* t-phase Hf0.5Zr0.5O2 (space group P42/nmc) with 3.12 cation% Ba and 6.25 cation% Ta, relaxed lattice parameters and positions (zero stress), one Zr15Hf14Ta2BaO64 SQS, no configurational averaging: PBEsol (remark: the same calculation in r2SCAN+rVV10 missed its lab check; the tetragonal cell is distorted, and is tetragonal only on average) mean static dielectric constant at fixed strain 39.6, lowest eigenvalue of the clamped static dielectric tensor 21.3, intermediate principal low-frequency dielectric constant at constant strain, ionic plus electronic 43.9, highest principal static relative permittivity at constant strain 53.5
* scandium-doped tetragonal ZrO2 (space group P42/nmc) with Sc on 12.5% of its cation sites and compensating vacancies on 3.12% of its O sites, in-plane lattice fixed to the polar phase's (111) plane at +2% biaxial strain, most stable orientation of this phase, one Zr28Sc4O62 special quasirandom structure: LDA (remark: the same calculation in r2SCAN+rVV10 missed its lab check; the tetragonal cell is distorted, and is tetragonal only on average) mean static dielectric constant at fixed strain 36.5, out-of-plane static permittivity at fixed strain, fourfold axis about 55° from the film normal 25.8, lowest eigenvalue of the clamped static dielectric tensor 22.5, intermediate principal low-frequency dielectric constant at constant strain, ionic plus electronic 31.5, highest principal static relative permittivity at constant strain 55.5